DFT results

Within HSE06, F on S's site in free-standing monolayer 2H-MoS2 (remark: such sites, shapes and spins missed their lab check) is found to have a d(F–Mo) to the nearest neighbour at q = -1 of 2.06 Å and a Bader (QTAIM) charge of the F atom, q = -1 of -0.75 e.